Computed values

DFT-r2SCAN run on MgHfZr2N4 in P4/mmm, hydrogen interstitial (H_i) finished: binding energy of one added H atom = -1.67 eV, volume that one added H atom takes up = 3.1 Å³, change of the cell's net moment with one H atom added = 0.00 μB
DFT-HSE06 run on La2GaAlO6 in R-3 finished: net moment = 0.00 μB per atom
the study of a defect in HSE06 (with r²SCAN+rVV10's lattice and size correction) run on Sr3HfO5 in P4/mbm, La on Sr's site finished: La's donor level below the conduction-band bottom, by HSE06 = 0.04 eV, defect's acceptor level by HSE06, above the valence-band top = 5.11 eV, defect's deepest level by HSE06, from the nearer band edge = 0.04 eV
DFT-r2SCAN run on Lu2Te3 in Fddd finished: energy of formation = -1.56 eV per atom